Calculated properties

A (010) slab of Cs2CdAsH in P21/m, monoclinic (4.5 Å thick) was studied in PBEsol, where its electron affinity equals 1.51 eV.
A (100) slab of Cu2HfS3 in P21/m, monoclinic (6.0 Å thick) was studied in PBEsol, where its electron affinity equals 4.28 eV.
The (100) surface of KNa2P in Pmmn (4.9 Å film) was studied in TASK, where its electron affinity equals 0.87 eV.
A sheet of Bi5SbS3Te6 in Cm (1 layer) was studied in r²SCAN+D3(BJ)+SOC (remark: doubtful), where its electron affinity equals 4.85 eV.